IrAl [Pm-3m], I trapped at a vacancy of Al by r2SCAN+rVV10 on rescaled r2SCAN geometries (remark: not checked against measurements; the real crystal is probably full of vacancies, unlike this ideal one; the small cell strains the interstitial, raising its energy) -> log10 of the vacancies per host atom needed to trap half of the I (100 °C) -98.1, log10 of the vacancies per host atom needed to trap half of the I (400 °C) -54.3, log10 of the vacancies per host atom needed to trap half of the I (800 °C) -34.0
aqueous Sn-O scission with HF2⁻ as the etching species (Sn(OH)3-OSn(OH)3 cluster for SnO2), 6 further explicit waters, etchant at 1 mol/L, a path on which the metal first binds the new group by ωB97M-V/SMD//B3LYP-D4 (remark: this method missed its lab check; includes the metal's uptake of water; the metal may hold too few waters; forms with a further bridge, which can be much lower, were left out) -> electronic energy of the reactant complex relative to the separated reactants -203.9 kJ/mol, electronic energy of the first transition state relative to the separated reactants (Sn-F forms and H transfer) -151.7 kJ/mol, electronic energy of the first intermediate relative to the separated reactants (with the bond whole and a new group other than water on the metal) -223.2 kJ/mol, electronic energy of the second transition state relative to the separated reactants (Sn-F forms) -179.7 kJ/mol, electronic energy of the second intermediate relative to the separated reactants (with the bond whole and a new group other than water on the metal) -249.2 kJ/mol, electronic energy of the third transition state relative to the separated reactants (H transfer) -182.3 kJ/mol
a-InGaO (In:Ga = 1:2), In atom (bonded to 4 O and 1 H; to 5 O without the defect; 1.95 Å from the defect) at interstitial H (charge -1; as H on metal; nearest metals Ga at 1.8 Å, In at 2.0 Å, In at 2.7 Å, Ga at 3.2 Å and In at 3.4 Å) by r²SCAN (remark: not checked against measurements; a learned potential made the glass; usually not the lowest form at this charge; without the cell's charged background, about 0.2 eV higher per unit of positive charge; with the core hole its sign may differ) -> initial-state In 1s binding-energy shift (relative to its element's mean in the defect-free film) 0.24 eV, initial-state In 1s binding-energy shift (relative to the same atom without the defect) -0.20 eV
GaAs [F-43m], perfect screw dislocation, Burgers vector 1/2⟨110⟩, line along ⟨110⟩, core structure: shuffle set, in the middle of a six-membered ring, dipole array with cores 20 Å apart by r²SCAN (remark: not checked against measurements) -> core energy (core radius b) 0.451 eV/Å, line energy (core and elastic parts) 0.838 eV/Å, prelogarithmic elastic factor 0.358 eV/Å, excess volume per unit length 1.5 Å³/Å
single Al adatom at an Ag-substituted B-type step of Al(111), with every second edge atom replaced by Ag by GGA-PBEsol (remark: the same calculation in r2SCAN+rVV10 missed its lab check on barriers; the adatom is metastable, as it's lower once it enters or rearranges the surface; the added element's arrangement is assumed) -> hopping barrier on the upper terrace 0.134 eV, hopping barrier along the step's foot 0.397 eV, barrier for descending the step by a hop, from its upper edge 0.341 eV, Ehrlich-Schwoebel barrier by a hop (descent saddle less terrace saddle) 0.207 eV, barrier for descending the step by exchange, from its upper edge 0.267 eV, Ehrlich-Schwoebel barrier by exchange (descent saddle less terrace saddle) 0.133 eV
HfO2 [Pca21], Al on Hf's site next to F on O's site, charge +1, spin 1/2, on the O site with 3 Hf at a mean 2.10 Å, about C1 symmetry, nucleus: Al with 5 O at 1.88 to 1.98 Å, part of the defect, 1.89 Å from the atom with the most spin by HSE (remark: a lower, rearranged state exists; the electron may be partly the host's own; the isotropic part lacks core polarization) -> principal ²⁷Al hyperfine value (smallest in size) -32.9 MHz, principal ²⁷Al hyperfine value (middle in size) -34.6 MHz, principal ²⁷Al hyperfine value (largest in size) -35.7 MHz
bare Ni(111), ordered monolayer of the alcohol C4H10O (R-OH → RO* + ½ H2, R = butyl), 5.5 molecules per nm², 2 per cell by optB88-vdW on rev-vdW-DF2 geometries (remark: not checked against measurements) -> reaction energy per molecule (from the uncoated surface and the gas, negative if favourable) -0.88 eV
gaseous SiMe2(OSiMe3), name: dimethyl(trimethylsiloxo)silicon by binary-encounter-Bethe (BEB) theory on G0W0 levels//ωB97X-D3(BJ) (remark: not checked against measurements) -> total electron-impact ionization cross section at 50 eV 23.4 Å², total electron-impact ionization cross section at 70 eV 24.5 Å², total electron-impact ionization cross section at 100 eV 23.5 Å², total electron-impact ionization cross section at 200 eV 18.3 Å², total electron-impact ionization cross section at 500 eV 10.6 Å², total electron-impact ionization cross section at 1000 eV 6.36 Å²
glassy ZnSnO3, reaction Zn-O + NH3 → Zn-NH2 + H-O of one molecule with one Zn-O bond, at one 2.01 Å bond picked for a low transition state, with the attacked Zn bonded to 4 O, and the leaving O to 2 Sn and 1 Zn at angles of 98° and 132° to the bond by r2SCAN+rVV10 (remark: not checked against measurements; a learned potential made the glass; other bonds change too; the search is unsure in glasses with a metal; the energy may include a settling of the glass) -> energy of the molecule beside the bond before it reacts (relative to the free gas and the empty glass) 0.08 eV
reaction Ru(CH2CHCHCH2)(PhEt)* → Ru(CH2CHCCH2)(PhEt)* + H* on Ru(10-15) precovered with 11.8 H per nm², 1.69 nm² cell, PhEt: ethylbenzene by optB88-vdW//rev-vdW-DF2 (remark: the same calculation in rev-vdW-DF2 missed its lab check on clean surfaces' barriers; it binds differently on the clean surface) -> energy of the transition state less that on the clean surface, both relative to the gas 1.72 eV
hafnon (hafnium orthosilicate), pair made of P substituting for Si and N substituting for O, charge +1, Cs symmetry by HSE06 at r2SCAN's lattice -> mean distance from P to 3 O neighbours (for the defect's P) 1.535 Å, bond length N-P (at the defect) 1.633 Å
Si(111)–OH, one impact of a neutral 25 eV Ar atom, incident along the normal, aimed at a point 0.1 Å from the highest Si atom, on a line that passes 0.70 Å from H 2.1 Å above the top and 0.18 Å from O 1.7 Å above the top, slab at 0 K, depths below the host's highest atom, negative above it by r2SCAN molecular dynamics (remark: one trajectory, not a mean) -> depth of the projectile (at 1.2 fs) -5.02 Å, depth of the projectile (at 7.1 fs) -4.37 Å, depth of the projectile (at 13 fs) -3.72 Å, depth of the projectile (at 20.3 fs) -3.05 Å, depth of the projectile (at 21.4 fs) -2.97 Å, depth of the projectile (at 44.6 fs) -2.59 Å
single Ca atom on free-standing monolayer 1H-MoSe2 with a V_MoSe6 vacancy complex (one Mo and its six Se neighbours missing) by HSE06+rVV10 on r2SCAN+rVV10 geometries (remark: not checked against measurements; the empty opening is metastable; assumes that the spin changes freely; leaving the opening costs more) -> barrier to pass through the sheet from where it lands 0.20 eV
amorphous 3:1:1 indium-gallium-zinc oxide, Ga atom (bonded to 4 O at 1.83 to 1.99 Å), defect-free, quenched sample 7 by r2SCAN with semicore states (remark: such values missed their lab check; a learned potential made the glass) -> quadrupole coupling C_Q of ⁷¹Ga 21.6 MHz
one adsorbed Mg atom on an Ag(111) substrate by GGA-PBEsol (remark: the same calculation in r2SCAN+rVV10 missed its lab check on metal adatoms) -> adsorption energy from the free atom (negative if bound) -1.622 eV
α-cristobalite SiO2(101) with 4.9 single silanols per nm², band of the bend of OH bonded to Si (mixed with the Si-O stretch of OH bonded to Si; motion of the slab's own bonds; the higher in wavenumber of 2 such; 2 modes per cell) at the reacting site after the step Y-O-H* + HfCl4 → Y-O-HfCl3* + HCl (earlier: YCp3 binds at O-H and loses Cp as CpH, then H2O replaces the grafted group's Cp with OH, releasing CpH (twice)), 1.6 nm² cell by GGA-PBEsol (remark: not checked against measurements; another conformer than in r2SCAN+rVV10; one OH had gained or lost an atom beforehand, which the equation doesn't show; the product may have lower forms) -> infrared intensity (per cell, field normal to the surface) 6.1 km/mol
hexagonal wurtzite Al0.67Sc0.33N(0001) slab between the Ti-terminated (111) surfaces of two TiN electrodes shorted together, 8 cation planes thick, ordered alloy with zigzag chains of the rarer cation, rock-salt TiN strained to fit the film, single domain, with 1/3 O added for each outermost cation at its top interface, polarized away from the top interface, at the interface that the polarization points away from by r2SCAN+rVV10 (remark: not checked against measurements; the electrode is strained by up to 5.6%; an interface reacted; the film reconstructed here) -> distance from the film's outermost cations to the electrode's first plane 2.41 Å, buckling of the electrode's first plane 0.08 Å, Bader charge of the nearer half of the electrode 11.10 e/nm², mean Bader charge of the film's outermost N -2.03 e, mean Bader charge of the film's outermost O -1.51 e, greatest height of the film's N beyond its outermost cations 1.09 Å
hexagonal La2O3 [P-3m1], Al on La's site next to Si on La's site, charge -1, atom: Si with 3 O at 1.72 to 1.79 Å, part of the defect by PBEsol ΔSCF on r2SCAN geometries (remark: such values missed their lab check; the frozen core may make Si's shifts 10 to 20% too large) -> core-level Si 2p binding-energy shift (relative to Si on La's site at charge +1) -1.37 eV
a free-standing (101) film of 6 cation layers cut from tetragonal (P42/nmc) ZrO2, indexed on a 3.6 × 3.6 × 5.2 Å cell, bare, doped with 1 Al for Zr and 1 F for O per 45 Å² cell, dopants in the middle layers by r2SCAN+rVV10 (remark: not checked against measurements) -> mean change on doping in the bond vectors of cation layer 1 (counted from the surface, mean of both faces) 0.14 Å, mean change on doping in the bond vectors of cation layer 2 (counted from the surface, mean of both faces) 0.12 Å, mean change on doping in the bond vectors of cation layer 3 (counted from the surface, mean of both faces) 0.18 Å
Sn-substituted ZrO2 (monoclinic, P21/c) with a Sn cation fraction of 6.25%, clamped to the polar phase's (111) plane at -2% biaxial strain, in its own lowest orientation, one quasi-random Zr30Sn2O64 cell by HSE06 on r2SCAN+rVV10 geometries (remark: not checked against measurements; the monoclinic phase is strongly distorted) -> energy relative to the polar Pca21 film -30.8 meV per formula unit
P on Si's site with added H near the interface of SiO2 on the polar faces of 4H-SiC, 0.8 Å into the 4H-SiC from interface 1, the Si face, (0001), of 4H-SiC against SiO2 by r²SCAN (remark: one site in one model; shallow levels aren't counted; its depth differs with its charge) -> stable charge with the Fermi level at the VBM of 4H-SiC 2 e, stable charge with the Fermi level at the CBM of 4H-SiC 0.00 e
gas-phase dissociation P(SiMe3)Cl2 → PCl2 + SiMe3 by B2GP-PLYP-D3(BJ)//ωB97X-D3(BJ) (remark: not checked against measurements) -> bond dissociation energy at 0 K 2.90 eV
nickel monosilicide [Pnma], Pt-H pair (Pt on Ni's site and interstitial H), MnP type structure, 96-site supercell by RPBE on rescaled r2SCAN geometries (remark: not checked against measurements) -> binding energy (of the most stable configuration found, positive if they attract) 0.025 eV
elementary step MoOF4* → MoF4* + O* on C2H5-covered Mo(110) with 3.6 preadsorbed C2H5 per nm², 1.12 nm² cell by harmonic transition-state theory on RPBE//rev-vdW-DF2 (remark: the layer rearranges into a higher form than its reference, and a lower one may exist; it may split as it lands; may be too fast, as any rise to the separated fragments isn't counted) -> log10 of the forward rate constant in s⁻¹ (200 °C) 11.5, log10 of the forward rate constant in s⁻¹ (300 °C) 11.8, log10 of the forward rate constant in s⁻¹ (400 °C) 11.9